Compound, Space group, System, Theory, Remark, Result
intermetallic LiTiRhSn, F4̄3m, -, LDA, doubtful, hole effective mass (harmonic mean over directions) 1.087 m_e
post-perovskite MgGeO3, Cmcm, +1% biaxial strain in the (001) plane, PBEsol, doubtful, hole effective mass (harmonic mean over directions) 1.678 m_e
ScGa2AlN4, Pmm2, -, r²SCAN+rVV10, doubtful, hole effective mass (harmonic mean over directions) 1.351 m_e
BeP2, P21/c, +1% biaxial strain in the (010) plane, r²SCAN, -, hole effective mass (harmonic mean over directions) 0.435 m_e; strain energy 1.948 meV atom⁻¹; mean in-plane stress σ_∥ (positive = tensile) 1.944 GPa
C₆H₆AlIO₂, P1̄, -, r²SCAN, doubtful, hole effective mass (harmonic mean over directions) 2.707 m_e
cesium tellurate, I4/mmm, -, PBEsol, -, hole effective mass (harmonic mean over directions) 1.615 m_e; G_VRH 30.13 GPa; Hill Young's modulus E_H 72.88 GPa; second-order elastic constant C11 150.5 GPa; second-order elastic constant C12 26.14 GPa
MgPb3S2Se2, R-3m, -, r²SCAN, -, hole effective mass (harmonic mean over directions) 0.214 m_e
CI₂Se₄, Pna2₁, under 4 GPa pressure, rVV10, -, hole effective mass (harmonic mean over directions) 1.454 m_e